{"formula": "WMo3S3Se5", "sg": "P3m1, no. 156", "xc": "PBE+D3(BJ)", "remark": "doubtful: the gap is so narrow that the bands may be inverted", "hole mass (harmonic mean over directions) [m_e]": 0.939}
{"formula": "Pb2HfTiO6", "sg": "P4mm", "xc": "PBE+U", "hole mass (harmonic mean over directions) [m_e]": 0.551}
{"formula": "Ge3Si5", "sg": "Cm, no. 8", "case": "-1.5% [100] uniaxial strain", "xc": "GFN1-xTB (tight binding)", "remark": "doubtful: the gap is so narrow that the bands may be inverted", "hole mass (harmonic mean over directions) [m_e]": 0.186}
{"formula": "SnSiC2", "sg": "P3m1, no. 156", "xc": "LDA", "hole mass (harmonic mean over directions) [m_e]": 0.542}
{"formula": "wurtzite LiCl", "xc": "PBE", "hole mass (harmonic mean over directions) [m_e]": 1.367}
{"formula": "Sr2SeSO6", "sg": "Pm, no. 6", "xc": "PBEsol", "remark": "doubtful", "hole mass (harmonic mean over directions) [m_e]": 2.783}
{"formula": "In2SeS", "case": "2D form", "xc": "LDA", "remark": "doubtful", "hole mass (harmonic mean over directions) [m_e]": 4.015}
{"formula": "ZrGeO4", "sg": "P21, no. 4", "xc": "PBE", "remark": "doubtful", "hole mass (harmonic mean over directions) [m_e]": 2.451}
{"formula": "rutile ZnF2", "sg": "P42/mnm, no. 136", "case": "-0.8% [100] uniaxial strain", "xc": "optB88-vdW", "remark": "doubtful", "hole mass (harmonic mean over directions) [m_e]": 3.020}
{"formula": "In4GaP5", "sg": "Imm2", "case": "-3.6% uniaxial strain along [001], other dimensions held", "xc": "LDA", "hole mass (harmonic mean over directions) [m_e]": 0.156}
{"formula": "ScInSi2O7", "sg": "C2/c, no. 15", "xc": "PBE", "hole mass (harmonic mean over directions) [m_e]": 2.721, "energy relative to the C2 order [meV/atom]": 3.007}
{"formula": "GeSi3O8", "sg": "C2/m", "case": "-1% uniaxial strain along [001]", "xc": "PBEsol", "hole mass (harmonic mean over directions) [m_e]": 1.262, "energy relative to the unstrained cell [meV/atom]": 0.786, "uniaxial stress, positive in tension [GPa]": -2.653}